Formula & Space group & System & Theory & Remark & Substitutional energy [eV] \\
\hline
CsRbH2 & P4/mmm & Ba substituting for Cs, 1 in 8 & r²SCAN & - & 0.86 \\
Fr2ZnTe2 & C2/c, #15 & I dopant on a Te site (ITe), 1 out of 12 & PBEsol & doubtful & 0.26 \\